Computed values

Crystal	Space group	System	Functional	Remark	Computed Eg [eV]
BeHg3S4	#160	-	DFT-HSE06	-	1.01
FeBr3	R-3	-	r2SCAN+rVV10	not the ground state	0.91
Ca8BiPTe4Br2	C222	-	CAM-B3LYP	-	4.00
Ta2Ru	#12	+2.4% strain applied along the [100] axis	DFT-HSE06	-	0.00
MgCd3Se3Te	#25	-1% (001) biaxial strain	DFT-HSE06	-	0.00
Ca2BiTlS5	#36	under 6 GPa pressure	PBE0-1/3	-	2.44
Sb3AsS6	#11	-	HSE06+D3(BJ)	-	0.74
Pb3ZnSnS5	#160	fixed Pb3CdSnS5 cell	DFT-r2SCAN	-	0.76
Ti6Co4Si3Ge3	#38	fixed Hf6Co4Si3Ge3 cell	DFT-PBEsol	-	0.00
Ni4GeSi	#123	-	PBEsol+SOC	-	0.00
ScAgV2O7	#5	-2.4% strain applied along the [100] axis	DFT-HSE06	-	3.39
SnGe3Se3Te	#6	[010], [100] shear strain component = +3.38%	HSE06@PBE	-	0.85
Fe2TeS6	P42/mnm	at 15 GPa	DFT-PBEsol	-	0.00
AsCl5	C2/m	at 0.5 GPa	GW (G0W0 from r2SCAN)	-	3.06
TaAg	#67	-	WC	-	0.00
AgNiSn	#216	-	DFT-r2SCAN	-	0.00
LiC2O2	#12	-	evGW0@r2SCAN	-	5.44
Ag3Mn3VTe8	#166	-	DFT (LDA)	-	0.00
Ir4CuAuZn6	#12	C2/m ordered phase	DFT-r2SCAN	-	0.00
CaAgZnSi2	#22	I-4m2 ordered phase	DFT-PBEsol	-	0.00
Ta6Mo	#139	-3% (110) biaxial strain	DFT-r2SCAN	-	0.00
Ba2NiAg3Si2	#156	under 6 GPa pressure	HSEsol+SOC	-	0.00
Ca2WInO6	#225	fixed Ba2WInO6 cell	DFT-PBEsol	-	0.00
BeMnO2	#122	fixed BeCdO2 cell	DFT-HSE06	-	2.83